Simulation summary

C-doped monoclinic HfO<sub>2</sub> (P21/c) with 3.12% of cation sites substituted (fully relaxed Hf<sub>31</sub>CO<sub>64</sub> supercell, one special quasi-random structure) was studied in HSE06 hybrid DFT (remark: not checked against measurements), where its calculated bandgap (counting any defect levels) equals 5.69 eV.
perovskite BaTiO3 with 1 Ca for Ba in 8 formula units (stress-free, space group R3m) was studied in r2SCAN+rVV10 (remark: not checked against measurements; functionals give different space groups), where its calculated bandgap equals 2.71 eV.
antipolar orthorhombic Pbca Hf<sub>0.5</sub>Zr<sub>0.5</sub>O<sub>2</sub> with an aluminum cation fraction of 6.25% and a compensating oxygen-vacancy concentration of 1.56% of O sites (-1% biaxial strain relative to the polar phase's (111) plane, lowest-energy orientation for this phase, one Hf<sub>15</sub>Zr<sub>15</sub>Al<sub>2</sub>O<sub>63</sub> SQS cell) was studied in HSE06 on r2SCAN+rVV10 geometries (remark: not checked against measurements), where its calculated bandgap (counting any defect levels) equals 5.22 eV.
wurtzite AlN with Mg on 4.17% of the cation sites and Hf on 4.17% of the cation sites (stress-free, one quasi-random Al44Mg2Hf2N48 cell, uniform polarization reversal through the layered hexagonal structure) was studied in HSE06 on r2SCAN+rVV10 geometries, where its calculated bandgap (at the transition state) equals 4.28 eV.
Within r2SCAN meta-GGA, ZrO<sub>2</sub>:Gd,Ti (P21/c monoclinic), Gd on 6.25% and Ti on 3.12% of cation sites, compensating vacancies on 1.56% of O sites (fully relaxed Zr<sub>29</sub>Gd<sub>2</sub>TiO<sub>63</sub> supercell, one special quasi-random structure) (remark: not checked against measurements; 4f levels left out) is found to have a calculated bandgap (counting any defect levels) of 3.14 eV.
polar orthorhombic (Pca21) ZrO<sub>2</sub> with Ti on 6.25% of the cation sites ((001) thin film, +2% epitaxial strain, one Zr<sub>30</sub>Ti<sub>2</sub>O<sub>64</sub> SQS supercell, lowest unconstrained path found for ferroelectric switching of 32 f.u.) was studied in HSE06 on r2SCAN+rVV10 geometries, where its calculated bandgap (at the transition state) equals 4.75 eV.
antipolar orthorhombic Pbca Hf<sub>0.5</sub>Zr<sub>0.5</sub>O<sub>2</sub> with a tellurium cation fraction of 12.5% (fully relaxed Hf<sub>14</sub>Zr<sub>14</sub>Te<sub>4</sub>O<sub>64</sub> supercell, one special quasi-random structure) was studied in HSE06 on r2SCAN+rVV10 geometries (remark: not checked against measurements), where its calculated bandgap (counting any defect levels) equals 4.10 eV.
wurtzite Al<sub>0.83</sub>Sc<sub>0.17</sub>N alloyed with La at 12.5% of the cation sites (zero stress, one Al<sub>34</sub>Sc<sub>8</sub>La<sub>6</sub>N<sub>48</sub> SQS supercell, best unconstrained minimum-energy path found for switching 48 f.u.) was studied in HSE06 on r2SCAN+rVV10 geometries, where its calculated bandgap (at the transition state) equals 3.33 eV.
Within HSE06 on r2SCAN+rVV10 geometries, the rutile phase of TiO<sub>2</sub> ((100) film strained 50% of the way to the lattice of SnO2, space group Pnn2) (remark: not checked against measurements) is found to have a calculated bandgap of 3.56 eV.
Nd-doped m-HfO<sub>2</sub> (P21/c), 6.25 cat% Nd, with 1.56% compensating O vacancies (+2% biaxial strain relative to the polar phase's (001) plane, lowest-energy orientation for this phase, one Hf<sub>30</sub>Nd<sub>2</sub>O<sub>63</sub> SQS cell) was studied in HSE06 on r2SCAN+rVV10 geometries (remark: not checked against measurements; 4f levels left out), where its calculated bandgap (counting any defect levels) equals 4.98 eV.
Within DFT (PBEsol), Tm-doped m-ZrO<sub>2</sub> (P21/c), 12.5 cat% Tm, with 3.12% compensating O vacancies (fully relaxed Zr<sub>28</sub>Tm<sub>4</sub>O<sub>62</sub> supercell, one special quasi-random structure) (remark: not checked against measurements; 4f levels left out) is found to have a calculated bandgap (counting any defect levels) of 3.66 eV.
Within DFT (PBEsol), Al<sub>0.75</sub>Sc<sub>0.25</sub>N, layered hexagonal, buckling suppressed by constraint, La dopant on 12.5% of cation sites (fully relaxed Al<sub>30</sub>Sc<sub>12</sub>La<sub>6</sub>N<sub>48</sub> supercell, one special quasi-random structure) (remark: the same calculation in HSE06 missed its lab check) is found to have a calculated bandgap (counting any defect levels) of 1.55 eV.
Within HSE06 on r2SCAN+rVV10 geometries, wurtzite GaN alloyed with Sc at 25% of the cation sites ((0001) growth plane, +2% biaxial strain, disorder represented by a single quasi-random Ga<sub>36</sub>Sc<sub>12</sub>N<sub>48</sub> supercell) (remark: this method missed its lab check) is found to have a calculated bandgap (counting any defect levels) of 3.33 eV.
P42/nmc tetragonal ZrO<sub>2</sub>, Mg on 6.25% of cation sites, compensating O vacancies on 3.12% of O sites (0% biaxial strain relative to the polar phase's (111) plane, lowest-energy orientation for this phase, one Zr<sub>30</sub>Mg<sub>2</sub>O<sub>62</sub> SQS cell) was studied in HSE06 on r2SCAN+rVV10 geometries (remark: not checked against measurements), where its calculated bandgap (counting any defect levels) equals 5.61 eV.
Within DD-PBE0 on r2SCAN+rVV10 geometries, perovskite-type SrTiO<sub>3</sub> ((001) film clamped to the lattice of SrNbO3, space group Ima2) (remark: not checked against measurements) is found to have a calculated bandgap of 4.05 eV.
P42/nmc tetragonal HfO<sub>2</sub>, Pb on 6.25% of cation sites, compensating O vacancies on 3.12% of O sites (fully relaxed Hf<sub>30</sub>Pb<sub>2</sub>O<sub>62</sub> supercell, one special quasi-random structure) was studied in HSE06 on r2SCAN+rVV10 geometries (remark: not checked against measurements; the tetragonal cell is distorted, and is tetragonal only on average), where its calculated bandgap (counting any defect levels) equals 4.73 eV.
Within HSE06 on r2SCAN+rVV10 geometries, layered hexagonal (held flat) AlN with Ca on 8.33% of the cation sites and Si on 8.33% of the cation sites (clamped to the wurtzite phase's (0001) plane at -1% biaxial strain, one quasi-random Al40Ca4Si4N48 cell) (remark: this method missed its lab check) is found to have a calculated bandgap (counting any defect levels) of 4.27 eV.
P42/nmc tetragonal HfO<sub>2</sub>, Ba on 3.12% of cation sites, compensating O vacancies on 1.56% of O sites (+3% biaxial strain relative to the polar phase's (111) plane, lowest-energy orientation for this phase, one Hf<sub>31</sub>BaO<sub>63</sub> SQS cell) was studied in r2SCAN+rVV10 (remark: not checked against measurements; the tetragonal cell is distorted, and is tetragonal only on average), where its calculated bandgap (counting any defect levels) equals 4.65 eV.
Within HSE06 hybrid DFT, La-doped polar orthorhombic HfO<sub>2</sub> (Pca2₁) with La on 18.8% of cation sites and charge-compensating vacancies on 4.69% of O sites (fully relaxed Hf<sub>26</sub>La<sub>6</sub>O<sub>61</sub> supercell, one special quasi-random structure) (remark: not checked against measurements; the polar phase is strongly distorted) is found to have a calculated bandgap (counting any defect levels) of 5.31 eV.
P42/nmc tetragonal HfO<sub>2</sub>, Gd on 6.25% of cation sites, compensating O vacancies on 1.56% of O sites (+3% biaxial strain relative to the polar phase's (001) plane, lowest-energy orientation for this phase, one Hf<sub>30</sub>Gd<sub>2</sub>O<sub>63</sub> SQS cell) was studied in HSE06 on r2SCAN+rVV10 geometries (remark: not checked against measurements; the tetragonal cell is distorted, and is tetragonal only on average; 4f levels left out), where its calculated bandgap (counting any defect levels) equals 6.13 eV.
Si-doped SrTiO<sub>3</sub> perovskite (1 Si replacing Ti per 8 f.u.) (sp. gr. R-3, zero applied stress) was studied in DFT (PBEsol) (remark: not checked against measurements), where its calculated bandgap equals 1.89 eV.
Al<sub>0.83</sub>Sc<sub>0.17</sub>N, layered hexagonal, buckling suppressed by constraint, Gd dopant on 2.08% of cation sites (fully relaxed Al<sub>39</sub>Sc<sub>8</sub>GdN<sub>48</sub> supercell, one special quasi-random structure) was studied in HSE06 on r2SCAN+rVV10 geometries (remark: this method missed its lab check; 4f levels left out), where its calculated bandgap (counting any defect levels) equals 3.42 eV.
Y-doped polar orthorhombic Hf<sub>0.5</sub>Zr<sub>0.5</sub>O<sub>2</sub> (Pca2₁) with Y on 6.25% of cation sites and charge-compensating vacancies on 1.56% of O sites ((111) growth plane, -2% biaxial strain, disorder represented by a single quasi-random Hf<sub>15</sub>Zr<sub>15</sub>Y<sub>2</sub>O<sub>63</sub> supercell) was studied in HSE06 on r2SCAN+rVV10 geometries (remark: not checked against measurements), where its calculated bandgap (counting any defect levels) equals 4.88 eV.
wurtzite AlN with Sc on 41.7% of the cation sites ((0001) film at 0% biaxial strain, one quasi-random Al28Sc20N48 cell, uniform polarization reversal through the layered hexagonal structure) was studied in HSE06 on r2SCAN+rVV10 geometries, where its calculated bandgap (at the transition state) equals 2.29 eV.